[r2SCAN meta-GGA] Sr₃Ir₂In₃ [Cmcm]: nearest neighbours (Ir–In) = 2.69 Å, nearest neighbours (Sr–In) = 3.24 Å, nearest neighbours (Sr–Ir) = 3.33 Å
[r2SCAN+rVV10] hexagonal GaTe [P63/mmc]: elastic constant (C11) = 80.8 GPa, elastic constant (C12) = 20.6 GPa, elastic constant (C13) = 8.4 GPa, elastic constant (C33) = 30.0 GPa, elastic constant (C44) = 8.9 GPa